Simulation summary

Pt₅Zn₃ in R3̄m
functional: MACE-MPA-0 (machine-learned potential)
C44: 56.89 GPa
Poisson's ratio (Hill): 0.362
aggregate compressional wave velocity V_P: 4.142 km s⁻¹
isotropic aggregate V_S: 1.927 km s⁻¹
elastic Debye temperature θ_D: 262.1 K

ZrAgSn in I4/mmm
functional: MACE-MPA-0 (machine-learned potential)
C44: 29.80 GPa
Poisson's ratio (Hill): 0.331
aggregate compressional wave velocity V_P: 4.398 km s⁻¹
isotropic aggregate V_S: 2.213 km s⁻¹
elastic Debye temperature θ_D: 265.4 K

CaCuAl₄Ge₂ in R3̄m
functional: PET-OMat-S (machine-learned potential)
C44: 38.36 GPa
Poisson's ratio (Hill): 0.247
aggregate compressional wave velocity V_P: 5.570 km s⁻¹
isotropic aggregate V_S: 3.229 km s⁻¹
elastic Debye temperature θ_D: 395.6 K

Zn₂In₃AlO₈ in R3̄m
functional: SevenNet-l3i5+D3(BJ) (machine-learned potential)
C44: 59.76 GPa
Poisson's ratio (Hill): 0.322
aggregate compressional wave velocity V_P: 6.279 km s⁻¹
isotropic aggregate V_S: 3.218 km s⁻¹
elastic Debye temperature θ_D: 466.3 K

SrMg₂Au₂Al₂ in R3̄m
functional: PET-MAD-S 1.6 (machine-learned potential)
C44: 27.00 GPa
Poisson's ratio (Hill): 0.272
aggregate compressional wave velocity V_P: 4.047 km s⁻¹
isotropic aggregate V_S: 2.266 km s⁻¹
elastic Debye temperature θ_D: 267.3 K

ScMn₃Au₁₂ in P4/mmm
functional: MACE-MPA-0 (machine-learned potential)
remark: not the ground state
C44: 34.46 GPa
Poisson's ratio (Hill): 0.402
aggregate compressional wave velocity V_P: 3.161 km s⁻¹
isotropic aggregate V_S: 1.282 km s⁻¹
elastic Debye temperature θ_D: 165.6 K

CdO in Fm-3m, on the lattice of CaO
functional: rev-vdW-DF2
C44: 45.66 GPa
Poisson's ratio (Hill): 0.331
aggregate compressional wave velocity V_P: 4.669 km s⁻¹
isotropic aggregate V_S: 2.347 km s⁻¹
elastic Debye temperature θ_D: 325.1 K
experiment: unstrained CdO (cubic, Fm-3m): Debye temperature 415 K

Ir2Ni4In2C in P4/mmm
functional: MACE-MPA-0 (machine-learned potential)
C44: 73.91 GPa
Poisson's ratio (Hill): 0.351
aggregate compressional wave velocity V_P: 4.547 km s⁻¹
isotropic aggregate V_S: 2.179 km s⁻¹
elastic Debye temperature θ_D: 309.8 K

SrPbTeO6 in P312
functional: MACE-MPA-0 (machine-learned potential)
C44: 31.20 GPa
Poisson's ratio (Hill): 0.294
aggregate compressional wave velocity V_P: 4.656 km s⁻¹
isotropic aggregate V_S: 2.515 km s⁻¹
elastic Debye temperature θ_D: 331.5 K

NaScAg₂Cl₆ in R3, at 6 GPa
functional: MACE-MPA-0 (machine-learned potential)
C44: 13.74 GPa
Poisson's ratio (Hill): 0.419
aggregate compressional wave velocity V_P: 4.249 km s⁻¹
isotropic aggregate V_S: 1.589 km s⁻¹
elastic Debye temperature θ_D: 193.1 K

TiMoCo₃Pt₃ in P4̄m2
functional: PET-OMat-S (machine-learned potential)
C44: 117.5 GPa
Poisson's ratio (Hill): 0.301
aggregate compressional wave velocity V_P: 4.993 km s⁻¹
isotropic aggregate V_S: 2.666 km s⁻¹
elastic Debye temperature θ_D: 369.8 K

K₄CdAs₂ in R3̄m
functional: PET-OMAD-S+D3(BJ) (machine-learned potential)
C44: 4.05 GPa
Poisson's ratio (Hill): 0.321
aggregate compressional wave velocity V_P: 3.102 km s⁻¹
isotropic aggregate V_S: 1.591 km s⁻¹
elastic Debye temperature θ_D: 162.4 K

PdAu₂Sn₄ in R3̄m
functional: PET-OMat-S (machine-learned potential)
C44: 11.81 GPa
Poisson's ratio (Hill): 0.434
aggregate compressional wave velocity V_P: 3.012 km s⁻¹
isotropic aggregate V_S: 1.031 km s⁻¹
elastic Debye temperature θ_D: 121.4 K

CsCl-type HfRu
functional: PBEsol
C44: 85.46 GPa
Poisson's ratio (Hill): 0.291
aggregate compressional wave velocity V_P: 5.024 km s⁻¹
isotropic aggregate V_S: 2.726 km s⁻¹
elastic Debye temperature θ_D: 356.2 K

Pb₅CdSe₃Te₃ in P3m1
functional: MACE-MPA-0 (machine-learned potential)
C44: 21.16 GPa
Poisson's ratio (Hill): 0.359
aggregate compressional wave velocity V_P: 2.790 km s⁻¹
isotropic aggregate V_S: 1.310 km s⁻¹
elastic Debye temperature θ_D: 139.0 K

Y₂Ga₂Ge₂N in I4/mmm
functional: PET-OMAD-S (machine-learned potential)
C44: 37.43 GPa
Poisson's ratio (Hill): 0.263
aggregate compressional wave velocity V_P: 4.930 km s⁻¹
isotropic aggregate V_S: 2.796 km s⁻¹
elastic Debye temperature θ_D: 352.1 K

CoMn₂TiO₆ in R3
functional: PET-OMat-S (machine-learned potential)
C44: 54.57 GPa
Poisson's ratio (Hill): 0.316
aggregate compressional wave velocity V_P: 7.051 km s⁻¹
isotropic aggregate V_S: 3.659 km s⁻¹
elastic Debye temperature θ_D: 553.7 K

FeCo₄Ni₂ in R3m
functional: SevenNet-0 (machine-learned potential)
C44: 41.94 GPa
Poisson's ratio (Hill): 0.366
aggregate compressional wave velocity V_P: 5.766 km s⁻¹
isotropic aggregate V_S: 2.654 km s⁻¹
elastic Debye temperature θ_D: 407.9 K

V₄GaSi in P4/mmm
functional: PET-MAD-S 1.6 (machine-learned potential)
C44: 94.50 GPa
Poisson's ratio (Hill): 0.310

Ta4Co3 in P6/mmm
functional: MACE-MPA-0 (machine-learned potential)
C44: 61.45 GPa
Poisson's ratio (Hill): 0.331
aggregate compressional wave velocity V_P: 4.757 km s⁻¹
isotropic aggregate V_S: 2.392 km s⁻¹
elastic Debye temperature θ_D: 325.7 K

In₂Ga₃P₄Sb in R3m
functional: PET-MAD-S 1.6 (machine-learned potential)
C44: 32.64 GPa
Poisson's ratio (Hill): 0.269
calculated Vickers hardness (empirical relation): 5.341 GPa
aggregate compressional wave velocity V_P: 4.874 km s⁻¹
isotropic aggregate V_S: 2.739 km s⁻¹
elastic Debye temperature θ_D: 314.1 K

MoFeIrSn in R3m
functional: PET-OMat-S (machine-learned potential)
C44: 60.72 GPa
maximum phonon frequency at Γ (simulation cell): 221.9 cm^-1
Poisson's ratio (Hill): 0.335
aggregate compressional wave velocity V_P: 4.804 km s⁻¹
isotropic aggregate V_S: 2.394 km s⁻¹
elastic Debye temperature θ_D: 319.3 K

Ru₄RhNi in P3m1
functional: PET-OMat-S (machine-learned potential)
C44: 111.1 GPa
Poisson's ratio (Hill): 0.284
aggregate compressional wave velocity V_P: 6.197 km s⁻¹
isotropic aggregate V_S: 3.403 km s⁻¹
elastic Debye temperature θ_D: 475.3 K

Rh₂Al₃ in P3̄m1
functional: PET-OMat-S (machine-learned potential)
C44: 47.91 GPa
Poisson's ratio (Hill): 0.336
aggregate compressional wave velocity V_P: 5.857 km s⁻¹
isotropic aggregate V_S: 2.909 km s⁻¹
elastic Debye temperature θ_D: 388.9 K